Simulation summary

Within ωB97X-D3(BJ), the gas-phase ligand exchange MoO2Cl2 + AlI3 → MoO2ClI + AlClI2 is found to have a Mo-I distance (new bond in the first product) of 2.57 Å, a Mo-I Mayer bond order (new bond in the first product) of 1.12 and a Hirshfeld charge on the Mo in the first product of 0.82 e.
the vapor-phase conversion of MoO2I2 and CH3 into MoO2I and CH3I by an abstraction mechanism was studied in ωB97X-D3(BJ), where its Mo-I distance (reacting bond in the first reactant) equals 2.57 Å, its Mo-I Mayer bond order (reacting bond in the first reactant) equals 1.12 and its Hirshfeld charge on the Mo in the first reactant equals 0.75 e.
Within PBE0-D3(BJ), gaseous MoO2I2 is found to have a Mo-I distance (centre to ligand) of 2.599 Å, a Mo-O distance (centre to ligand) of 1.662 Å, an intrinsic atomic orbital charge on the central Mo of 1.37 e and a Bader charge on the central Mo of 2.20 e.
the gas-phase insertion TS for MoO2I2 + SiCl2 → MoO2(SiCl2I)I (reaction step 2 of 2 on the singlet potential energy surface) was studied in ωB97X-D3(BJ), where its Mo-I distance (bond that the reaction breaks) equals 3.22 Å, its Mo-I Mayer bond order (bond that the reaction breaks) equals 0.31, its Mo-Si distance (bond that the reaction forms) equals 2.50 Å, its Mo-Si Mayer bond order (bond that the reaction forms) equals 0.89, its Si-I distance (bond that the reaction forms) equals 2.44 Å and its Si-I Mayer bond order (bond that the reaction forms) equals 1.06.
Within ωB97X-D3(BJ), the pre-reaction complex of the gas-phase ligand exchange MoO2I2 + BH3 → MoH(O)2I + BH2I (spin singlet) is found to have a Mo-I distance (bond that the reaction breaks) of 2.63 Å, a Mo-I Mayer bond order (bond that the reaction breaks) of 1.17, a B-H distance (bond that the reaction breaks) of 1.41 Å, a B-H Mayer bond order (bond that the reaction breaks) of 0.38, a Mo-H distance (bond that the reaction forms) of 1.79 Å and a Mo-H Mayer bond order (bond that the reaction forms) of 0.56.
the ligand-exchange pathway from MoO2I2 + Zn(C2H5)2 to MoO2(C2H5)I + Zn(C2H5)I in the gas phase was studied in ωB97X-D3(BJ), where its Mo-I distance (reacting bond in the first reactant) equals 2.57 Å, its Mo-I Mayer bond order (reacting bond in the first reactant) equals 1.12, its Hirshfeld charge on the Mo in the first reactant equals 0.75 e, its Zn-C distance (reacting bond in the second reactant) equals 1.96 Å, its Zn-C Mayer bond order (reacting bond in the second reactant) equals 0.97 and its Hirshfeld charge on the Zn in the second reactant equals 0.48 e.
the product complex of the gas-phase ligand exchange MoO2I2 + Zn(C2H5)2 → MoO2(C2H5)I + Zn(C2H5)I (singlet) was studied in ωB97X-D3(BJ), where its Mo-I distance (bond that the reaction breaks) equals 4.08 Å, its Mo-I Mayer bond order (bond that the reaction breaks) equals 0.04, its Zn-C distance (bond that the reaction breaks) equals 4.44 Å, its Zn-C Mayer bond order (bond that the reaction breaks) equals 0.00, its Mo-C distance (bond that the reaction forms) equals 2.07 Å and its Mo-C Mayer bond order (bond that the reaction forms) equals 1.08.
the ligand-exchange pathway from MoOF4 + AlI3 to MoOF3I + AlFI2 in the gas phase was studied in ωB97X-D3(BJ), where its Mo-I distance (new bond in the first product) equals 2.60 Å, its Mo-I Mayer bond order (new bond in the first product) equals 1.21, its Hirshfeld charge on the Mo in the first product equals 0.98 e, its Al-F distance (new bond in the second product) equals 1.64 Å, its Al-F Mayer bond order (new bond in the second product) equals 1.14 and its Hirshfeld charge on the Al in the second product equals 0.50 e.
Within ωB97X-D3(BJ), the post-reaction complex of the ligand exchange MoI4 + Al(CH3)3 → Mo(CH3)I3 + Al(CH3)2I in the gas phase (triplet multiplicity) is found to have a Mo-I distance (bond that the reaction breaks) of 2.80 Å, a Mo-I Mayer bond order (bond that the reaction breaks) of 0.68, a Al-C distance (bond that the reaction breaks) of 4.34 Å, a Al-C Mayer bond order (bond that the reaction breaks) of 0.00, a Mo-C distance (bond that the reaction forms) of 2.06 Å and a Mo-C Mayer bond order (bond that the reaction forms) of 1.20.
Within ωB97X-D3(BJ), the gas-phase ligand exchange MoO2I2 + SiH2Cl2 → MoH(O)2I + SiHCl2I is found to have a Mo-I distance (reacting bond in the first reactant) of 2.57 Å, a Mo-I Mayer bond order (reacting bond in the first reactant) of 1.12, a Hirshfeld charge on the Mo in the first reactant of 0.75 e, a Si-H distance (reacting bond in the second reactant) of 1.47 Å, a Si-H Mayer bond order (reacting bond in the second reactant) of 0.94 and a Hirshfeld charge on the Si in the second reactant of 0.35 e.
the ligand-exchange pathway from MoO2I2 + Al(CH3)3 to MoO2(CH3)I + Al(CH3)2I in the gas phase was studied in ωB97X-D3(BJ), where its Mo-I distance (reacting bond in the first reactant) equals 2.57 Å, its Mo-I Mayer bond order (reacting bond in the first reactant) equals 1.12, its Hirshfeld charge on the Mo in the first reactant equals 0.75 e, its Al-C distance (reacting bond in the second reactant) equals 1.96 Å, its Al-C Mayer bond order (reacting bond in the second reactant) equals 1.05 and its Hirshfeld charge on the Al in the second reactant equals 0.59 e.